DFT results

Crystal, Symmetry, System, Theory, Remark, Result
"Si(100)-(2×1), with one H on each dimer atom", -, "PCl3 adsorbed, 1.18 nm² cell, gas at 10 Pa", transition-state theory on r²SCAN+rVV10, not checked against measurements, "log10 of the equilibrium fractional coverage by the intact molecule at 250 °C, ignoring reactions -9.5"
interstitial O at the Σ7 (321)[-111] symmetric tilt grain boundary in CsCl-type NiAl, -, 0.92 nm² per solute atom, PBEsol, not checked against measurements, ground-state-site segregation energy from an interstitial site in bulk NiAl (negative if energetically favourable) -1.33 eV
zinc oxide, -, "oxygen-site nitrogen (NO), charge +1, spin 1, about C1 symmetry, nucleus: N with 4 Zn at 2.01 to 2.25 Å, part of the defect and with the most spin", DD-PBE0 on HSE06 geometries, this charge is never the stable one, isotropic part of the nitrogen-14 hyperfine tensor 14.9 MHz; ¹⁴N anisotropic hyperfine constant b (A∥ = a + 2b) -17.1 MHz; CQ(¹⁴N) -6.11 MHz; Voronoi spin population of the atom 1.413 electrons
gaseous WCl3Br2, -, name: dibromotrichlorotungsten, ωB97M-V//ωB97X-D3(BJ), -, W 5d character of the vertically ionized orbital 62 %; Cl 3p character of the vertically ionized orbital 21 %; Br 4p character of the vertically ionized orbital 14 %; √⟨r²⟩ of the orbital emptied upon vertical ionization 1.8 angstrom
HfO2 on the Ga-terminated GaAs(001) surface, -, mean line of the regular Ga atoms inside the GaAs in a stack, PBEsol on HSE06 geometries, one small model of the interface, standard deviation of the site-resolved initial-state Ga 2p XPS shifts 0.05 eV
180° DW on (21-30) in wurtzite-type AlN, -, "IDB*-type boundary kinked every 2½ cells, advancing by displacement of its kinks, biaxially strained by -4% in the plane normal to the polar axis", r²SCAN+rVV10, not checked against measurements, DW energy 349.1 mJ/m²; Peierls energy barrier for one-step translation of the whole domain wall 305.6 mJ/m²; ΔP across the domain wall 310.0 μC cm⁻²
amorphous In-Ga-Zn-O (In:Ga:Zn = 2:3:1), -, hydroxyl's O at interstitial H (charge -1; with two electrons trapped on metals), r2SCAN, such values missed their lab check; a learned potential made the glass; some sites may ionize in a larger cell; some sites include a lasting rearrangement of the glass; most sites are probably less stable than at charge +1, "mean abs(C_Q) of ¹⁷O over 8 sites 5.36 MHz; smallest absolute ¹⁷O NQCC (C_Q) of 8 oxygen sites 4.71 MHz; unsigned ¹⁷O QCC (C_Q), max. over 8 sites 6.88 MHz; 1σ variation over 8 sites in the unsigned ¹⁷O NMR quadrupolar coupling C_Q 0.74 MHz"
CO2 adsorbed on amorphous SiO2 with 4.1 OH per nm², -, "coverage 0.69 per nm², intact", r²SCAN+rVV10, "one small patch, and a learned potential made the glass; the surface is metastable, as it has a lower form; at best metastable, as a reacted form is lower in r2SCAN+rVV10", "E_def,surf 0.01 eV; adsorbate contribution to the deformation energy 0.00 eV; adsorbate-surface interaction energy E_int at the adsorbed geometry -0.41 eV; non-local van der Waals contribution to the adsorption energy -0.15 eV; ZPE change on adsorption 0.02 eV; highest harmonic wavenumber of the adsorbate 2419 1/cm"
hydrogenated amorphous silicon carbonitride (SiCN:H) with 39% H (modelled as Si36N22C28H54), -, "reaction Si-N + H2 → Si-H + H-N of one molecule with one Si-N bond, at one 1.77 Å bond picked as typical, with the attacked Si bonded to 1 N and 3 C, and the leaving N to 3 Si at angles of 113° and 119° to the bond", r²SCAN on r²SCAN+rVV10 geometries, "barely checked against measurements; the glass is a bond-switching model; probably about 0.2 eV too low, to judge by coupled cluster on molecules; the highest of 2 saddles", TS energy (relative to the isolated molecule and bare glass) 2.74 eV; E_act with respect to the molecule's most favorable state next to the bond 2.75 eV
Ga2O3 in the amorphous phase, -, "Ga atom (bonded to 4 O; 2.70 Å from the defect) at interstitial H (charge -1; as a hydroxyl; nearest metals Ga at 2.4 Å, Ga at 2.7 Å, Ga at 2.8 Å, Ga at 2.9 Å and Ga at 3.1 Å)", r2SCAN, "not checked against measurements; a learned potential made the glass; metals trap two of the electrons, and in HSE06 such forms are almost never as stable as charge +1; without the cell's charged background, about 0.2 eV higher per unit of positive charge; with the core hole its sign may differ", "Ga 1s BE shift (initial state only) vs. mean Ga BE of the defect-free film 0.31 eV; initial-state contribution to the Ga 1s binding energy shift, referenced to the same atom with no defect present 0.12 eV"
isolated neutral Ni–Zr atom pair, -, "lowest electronic state found, head-on collision, vs. center-of-mass energy", scalar-relativistic MP2, "not checked against measurements; less sure, as one determinant describes the pair poorly", closest-approach distance at 100 eV 1.003 angstrom
copper, Fm-3m, Ti_Cu at the (111) CTB, RPBE on r²SCAN geometries, not checked against measurements, "E_seg at the site nearest the fault plane, negative for binding 0.024 eV; E_seg at the most stable site near the fault, negative for binding -0.008 eV"
N on O's site in amorphous In-Ga-Zn oxide (In:Ga:Zn = 2:2:1), -, "charge -1, as a nitride ion, with N bonded to In at 2.07 Å, In at 2.12 Å, In at 2.15 Å, In at 2.26 Å", r2SCAN, a learned potential made the glass, highest harmonic wavenumber of the defect with the host atoms frozen 665 1/cm; Bader charge q_Bader of that N -1.54 e
InGaZnO4 in the amorphous phase, -, "In atom (neighbours O at 2.02, 2.10, 2.16, 2.17 and 2.22 Å; nearest metal Ga at 2.92 Å; 2.42 Å from the defect) at an O vacancy (charge +2; the missing O was bonded to 3 In and 1 Ga; nearest metals Ga at 2.1 Å, In at 2.3 Å, In at 2.4 Å, In at 2.5 Å and Zn at 3.1 Å)", r2SCAN, "not checked against measurements; a learned potential made the glass; includes a lasting rearrangement of the glass; without the cell's charged background, about 0.2 eV higher per unit of positive charge; with the core hole its sign may differ", "In 1s BE shift (initial state only) vs. mean In BE of the defect-free film 0.35 eV; initial-state contribution to the In 1s binding energy shift, referenced to the same atom with no defect present 0.65 eV"
the gas-phase reaction Al(CH3)3 + HOSiH2OSiH2OH → Al(OSiH2OSiH2OH)(CH3)2 + CH4, -, path: proton relay through the neighboring OH; second reactant: a molecular model of a pair of neighbouring silanols; surface modeled: silica, transition-state theory with Eckart tunneling on r²SCAN-D4//ωB97X-D3(BJ), "not checked against measurements; the direct proton transfer may be lower; overstated, as the saddle lies below the reactants", log₁₀[k∞(100 °C)/(cm³ molec⁻¹ s⁻¹)] -9.8; log₁₀[k∞(200 °C)/(cm³ molec⁻¹ s⁻¹)] -10.9; log₁₀[k∞(300 °C)/(cm³ molec⁻¹ s⁻¹)] -11.6; log₁₀[k∞(400 °C)/(cm³ molec⁻¹ s⁻¹)] -12.2
interstitial Cu in amorphous SiO2, -, "net charge 0, mean of the cells", r2SCAN, a learned potential made the glass, Bader charge on the copper (Cu) atom at the migration transition state 0.21 e; total magnetic moment at the transition state of migration 1 μB; nearest-neighbour distance of Cu at the migration saddle point 2.17 angstrom; transition-state strain energy of the glass matrix for migration 0.57 eV